Calculated properties

| Crystal | Symmetry | System | Functional | Remark | Result |
|---|---|---|---|---|---|
| rhombohedral molybdenum disulphide | - | Si interstitial defect | HSE06 hybrid DFT | a further charge may be stable; a lower state may be missing; this method missed its lab check | max. stable charge state q 2 e; q_min (lowest stable charge state) 0.00 e |
| Zn-O bond cleavage in Zn(OH)(H2O)2-OSn(OH)3 (a cluster model for In, Ga, Zn or Sn oxides such as IGZO or ITO) by aqueous HF | - | plus 3 explicit H2O, etchant conc. 1 M, route beginning with attachment of the incoming group to the metal | ωB97M-V/C-PCM//B3LYP-D4 | this method missed its lab check; includes the metal's uptake of water; the metal may hold too few waters; forms with a further bridge, which can be much lower, were left out | Gibbs energy change ΔG for forming the prereaction complex from the separated reactants at 25 °C -100.7 kJ/mol; G(TS1) − G(separated reactants) for Zn–F formation at 25 °C -88.1 kJ/mol; ΔG(separated reactants → intermediate) at 25 °C, with the bond still intact and a new ligand other than water on the metal -120.2 kJ/mol; Gibbs free energy change ΔG on going from the separated reactants to the second TS (Zn–O scission) at 25 °C -70.3 kJ/mol; product-complex free energy at 25 °C, referenced to the free reactants -89.0 kJ/mol |
| substitutional Sn at the In site with added H near the interface between amorphous Al2O3 and bixbyite In2O3(001) | - | in bixbyite In2O3, 0.9 Å from interface 1 | HSE06 hybrid DFT | one site in one model; one charge is only metastable; the passivant doesn't stay bonded at the defect; its depth differs with its charge; this method missed its lab check | +2/+1 thermodynamic transition level with respect to the VBM of bixbyite In2O3 5.53 eV |
| an isolated pair of neutral He and Mo atoms | - | lowest electronic state found, head-on collision, by centre-of-mass energy | scalar-relativistic MP2 | not checked against measurements | minimum internuclear distance at a collision energy of 1000 eV 0.2625 Å; minimum internuclear distance at a collision energy of 3000 eV 0.1476 Å |
| S–Tl pair (neutral atoms, isolated) | - | lowest electronic state found, relative to the separated-atom limit | scalar-relativistic ωB97M-V | not checked against measurements | interaction potential at an internuclear distance of 0.7 Å 629.6 eV; interaction potential at an internuclear distance of 0.8 Å 380.8 eV; interaction potential at an internuclear distance of 0.9 Å 233.9 eV |
| P42/nmc tetragonal HfO2, Sc on 6.25% of cation sites, compensating O vacancies on 1.56% of O sites | - | +2% biaxial strain relative to the polar phase's (111) plane, lowest-energy orientation for this phase, one Hf30Sc2O63 SQS cell | GGA-PBEsol | not checked against measurements; the tetragonal cell is distorted, and is tetragonal only on average | orientationally averaged ε_∞ 5.06 |
| amorphous SiOₓ with x = 1.5 (modelled as Si44O66) | - | reaction Si-Si + NH3 → Si-NH2 + H-Si of one molecule with one Si-Si bond, at one 2.36 Å bond picked for a low product, with the attacked Si bonded to 2 O and 2 Si, and the leaving Si to 2 O and 2 Si at angles of 97°, 115° and 117° to the bond | r2SCAN+rVV10 | the glass is a bond-switching model | calculated zone-center band gap of the bare supercell before adding the molecule 3.02 eV; calculated band gap E_g of the simulation cell (Γ point, pre-reactive complex) 2.56 eV; calculated E_g(Γ) at the transition state 2.23 eV; calculated supercell band gap at Γ in the product state 3.43 eV |
| HZO | Cmmm, orthorhombic | Mg interstitial defect | r2SCAN with HSE06 band edges | a lower state may be missing; a further charge may be stable | max. stable charge state q 2 e; q_min (lowest stable charge state) 0.00 e |
| amorphous InGaZnO4 (a-InGaZnO4) | - | O atom (bonded to 1 In, 1 Ga and 1 Zn; 3.32 Å from the defect) at an O vacancy holding one H (charge +1; as H on metal; the missing O was bonded to 2 In and 2 Zn; nearest metals Zn at 1.9 Å, In at 2.0 Å, In at 2.4 Å, Zn at 2.5 Å and Zn at 3.8 Å) | LAK on r2SCAN geometries | such values missed their lab check; a learned potential made the glass; the sign means little, as η is near 1 | NQCC C_Q for ¹⁷O 3.74 MHz |
| Cu self-diffusion along the coincidence interface of Cu(111) with Ti(0001) | - | 4:3 surface cells in registry, relative rotation 30°, titanium strained by -0.6% and -0.6% | GGA-PBEsol | the same calculation in r2SCAN missed its lab check; an idealized interface; metastable, as the host can rebuild around the defect | migration activation energy of Cu monovacancies along [-101] 0.21 eV; migration activation energy of Cu monovacancies along [1-21] 0.21 eV |
| TiBr4* → TiBr3* + Br* on the Si-terminated C54-TiSi2(111) surface | - | - | harmonic transition-state theory on optB88-vdW//rev-vdW-DF2 | the same calculation in rev-vdW-DF2 missed its lab check on barriers | 200 °C forward rate constant, log10(k/s⁻¹) 10.0; 300 °C forward rate constant, log10(k/s⁻¹) 10.4; 400 °C forward rate constant, log10(k/s⁻¹) 10.7; log10 of the reverse rate coefficient in s⁻¹ per surface site at 300 °C, for unit coverages of the reacting species 8.4; log10 of the reactive sticking coefficient at 300 °C 0.0 |
| amorphous indium zinc oxide with an atomic In:Zn ratio of 2:1 | - | O atom (bonded to 3 In and 1 Zn; 2.61 Å from the defect) at an O vacancy (charge 0; the missing O was bonded to 3 In and 1 Zn; nearest metals In at 1.7 Å, Zn at 1.8 Å, In at 2.2 Å, In at 3.0 Å and In at 3.3 Å) | r2SCAN meta-GGA | such values missed their lab check; a learned potential made the glass; it may ionize in a larger cell | NQCC C_Q for ¹⁷O 1.86 MHz; asymmetry η_Q of the quadrupole coupling tensor 0.65 |
| isolated iridium adatom on the (0001) surface of titanium subjected to 3% tensile biaxial strain | - | - | r2SCAN+rVV10 | not checked against measurements; the program warned about an electronic state | barrier for replacement of a surface-layer atom by the adatom (exchange process) 0.959 eV |
| amorphous carbon-doped silicon oxide (SiCOH) with a methyl/Si molar ratio of one third (represented by Si30C10O55H30) | - | one H2 molecule, diffusion bottleneck in a single cell, its center 2.27 Å from the closest atom of the guest-free glass, closest contact d(H···H) = 2.19 Å | r2SCAN+rVV10 | not checked against measurements; the glass is a bond-switching model; the gas only turns or shifts at the saddle; the top is approximate, as no saddle converged | energy barrier for permeation from the gas phase to the highest saddle point on the most favourable path through the glass 0.08 eV; diffusion energy barrier ΔE_diff (top of the easiest pathway through the glass, with the lowest-energy site as zero) 0.20 eV; ZPE correction to the permeation barrier 0.09 eV |
| outward diffusion of S at the Rh(111) surface | - | 1.8 S atoms/nm², from its most stable site 2.15 to 4.3 Å deep to that up to 2.15 Å deep | BEEF-vdW + harmonic transition-state theory on rescaled rev-vdW-DF2 geometries and vibrations | not checked against measurements; rough, as the saddle is mainly a motion of other atoms; the saddle leads to a state with a displaced host atom | log₁₀[k(200 °C)/s⁻¹] 5.7; log₁₀[k(300 °C)/s⁻¹] 7.0; log₁₀[k(400 °C)/s⁻¹] 8.0 |
| hydroxylated monoclinic HfO2(-111), with 2.3 terminal OH and 2.3 bridging OH per nm² | - | band of the O-H stretch of hydrogen-bonded OH bonded to two Hf (one mode per cell) at the reacting site before the step O-H* + SiMe3Cl → O-SiMe3* + HCl, 1.3 nm² cell | GGA-PBEsol | - | mean bond distance of the stretching bonds 1.030 Å |
| Ag atom occupying an Ti site in amorphous TiN | - | mean value over the sites sampled | RPBE on r2SCAN geometries | not checked against measurements; a learned potential made the glass; some hops differ from the host atom's; sites were chosen for an easy hop of the host's atom | binding energy of the solute–V_Ti pair at neighbouring sites (positive = bound) -0.09 eV |
| an N dangling bond (backed by two Si) near the interface of SiO2 on Si3N4 (model 2) | - | 1.2 Å into the amorphous Si3N4 from interface 2 | TASK | one site in one model; the same calculation in HSE06 missed its lab check | (0/-1) charge transition level above the VBM of amorphous Si3N4 1.19 eV |
| quartz (silicon dioxide) | P3_221, trigonal | defect pair of substitutional P on the Si site and substitutional Zr on the Si site, C1 geometry, q = +1 | RPBE at r2SCAN's lattice | - | ⟨d(P–O)⟩ over 4 O neighbors of the defect P 1.550 Å |
| deposition of PtSi(s) from PtF6(g) and 5/4 Si2H6(g), releasing 3/2 SiF4(g) and 15/4 H2(g) | - | - | optB88-vdW//rev-vdW-DF2 | this method missed its lab check, putting depositions too far uphill | electronic contribution to the reaction energy -17.82 eV; Gibbs free energy change at 200 °C for gaseous reactants and products each at 1 bar -19.29 eV; Gibbs free energy change at 300 °C for gaseous reactants and products each at 1 bar -19.57 eV; Gibbs free energy change at 400 °C for gaseous reactants and products each at 1 bar -19.86 eV |
| cadmium selenide | P6_3mc, hexagonal | substitutional Be solute on the Cd site at the (0001) deformation fault (I2), charge state 0 | r2SCAN (VASP) | - | relaxation volume far from the fault -29.4 Å^3 |
| an O vacancy with added N near the interface of amorphous HfO2 on amorphous In3GaZn2O8 | - | 6.4 Å into the amorphous In3GaZn2O8 from interface 1 | r2SCAN meta-GGA | one site in one model; a metastable level in HSE06; the glass itself may hold the carrier; the same calculation in HSE06 missed its lab check | (0/-1) charge transition level above the VBM of amorphous In3GaZn2O8 0.92 eV |
| step with initial state CH* and final state C* + H* on Pt (111) | - | - | harmonic transition-state theory on optB88-vdW//rev-vdW-DF2 | the same calculation in rev-vdW-DF2 missed its lab check on barriers | 200 °C forward rate constant, log10(k/s⁻¹) 0.5; 300 °C forward rate constant, log10(k/s⁻¹) 2.8; 400 °C forward rate constant, log10(k/s⁻¹) 4.4; log10 of the reverse rate coefficient in s⁻¹ per surface site at 300 °C, for unit coverages of the reacting species 6.4 |
| silicon | - | defect pair of an As substitutional and a N interstitial defect, most stable geometry for each charge state | HSE06 hybrid DFT | - | relaxation volume in charge state 0 10.5 Å^3; biaxial strain coefficient of the defect formation energy ((001) plane, tensile positive), lowest value over all orientations, charge state 0 -111 meV/%; upper bound over defect orientations of the formation energy change per unit tensile biaxial strain in the (001) plane, defect charge 0 -20 meV/%; dE_f/dε for uniaxial stress ∥ [110] (ε > 0 in tension, q = 0, min. over orientations) -98 meV/%; rate of change of the formation energy with uniaxial-stress tensile strain along [110], q = 0, highest value over orientations 14 meV/% |